Crystal & Space group & System & Theory & Remark & e²qQ/h for ⁶⁹Ga [MHz] & Electric field gradient asymmetry parameter & Atomic spin population (Voronoi partitioning) [electrons] & PAW-sphere s spin population of the atom [electrons] & Np↑ − Np↓ in the atom's PAW sphere [electrons] & Atomic d spin population ρd (PAW sphere) [electrons] \\
\hline
wurtzite GaN & P63mc & Fe on Ga's site next to interstitial N, charge +2, spin 2, about C1 symmetry, nucleus: Ga with 4 N at 1.93 to 1.97 Å, 3.19 Å from the atom with the most spin & HSE & may be spin-contaminated & 8.34 & 0.84 & 0.009 & 0.002 & 0.005 & 0.003 \\